DFT results

HSE06+D3 predicts that C5FeO5 (C2/c) (at 8 GPa) has a longest distance from Fe to its first shell of neighbours of 1.773 Å and a change in volume of -26.14 %.
DFT-PBEsol predicts that intermetallic Y4FeRuCo2 (Pm) ((010)-plane biaxial strain: +1.5%) has a longest distance from Fe to its first shell of neighbours of 2.190 Å and a strain normal to the (010) plane of -1.376 %.
DFT-PBEsol predicts that intermetallic Ti2FeCo2 (Immm) (uniaxially strained by -1% along [001]) has a longest distance from Fe to its first shell of neighbours of 2.306 Å and a mean transverse strain of 0.291 %.
DFT-PBEsol gives the yttrium manganese iron silicide YMnFeSi2 (F222) (under 3 GPa pressure) a longest distance from Fe to its first shell of neighbours of 2.284 Å and a change in volume of -1.879 %.
DFT-r2SCAN predicts that intermetallic Ti12FeCo3 (C2/m) ((001)-plane biaxial strain: -1%) has a longest distance from Fe to its first shell of neighbours of 2.700 Å and a strain normal to the (001) plane of 0.937 %.
DFT-PBEsol gives intermetallic Fe2Pd3Ni3 (Pm) ((001)-plane biaxial strain: +1.5%) a longest distance from Fe to its first shell of neighbours of 2.723 Å and a strain normal to the (001) plane of -1.056 %.
DFT-r2SCAN gives intermetallic Y2Fe2In (Cmmm) ((010)-plane biaxial strain: +0.8%) a longest distance from Fe to its first shell of neighbours of 2.105 Å and a strain normal to the (010) plane of -0.807 %.
DFT-PBEsol gives intermetallic Fe5Co2 (C2/m) (uniaxially strained by -1.5% along [010]) a longest distance from Fe to its first shell of neighbours of 2.432 Å and a mean transverse strain of 0.522 %.
DFT-r2SCAN predicts that the iron gold antimonide FeAuSb4 (P2/m) ((001)-plane biaxial strain: +3%) has a longest distance from Fe to its first shell of neighbours of 2.609 Å and a strain normal to the (001) plane of -1.428 %.
DFT-r2SCAN predicts that the iron silicide Fe11Si (Cmmm) (under 6 GPa pressure) has a longest distance from Fe to its first shell of neighbours of 2.460 Å and a change in volume of -3.051 %.
HSE06+D3 predicts that C10H10Fe (P21/c) (at 1 GPa) has a longest distance from Fe to its first shell of neighbours of 2.045 Å and a change in volume of -7.760 %.
DFT-PBEsol predicts that intermetallic Fe3Sn4 (C2/m) (under 1.5 GPa pressure) has a longest distance from Fe to its first shell of neighbours of 2.797 Å and a change in volume of -1.377 %.